Computed values

Compound	Space group	Functional	Result
Bi14WO24 (bismuth tungsten oxide)	P1	DFT-r2SCAN	density 8.70 g/cm³; energy above competing phases 5 meV/atom; cohesive energy 4.18 eV/atom
LaCo2As2 (lanthanum cobalt arsenide)	I4/mmm	DFT-r2SCAN	density 7.83 g/cm³; energy above competing phases 59 meV/atom; cohesive energy 4.58 eV/atom; states at Fermi level 0.50 per eV per atom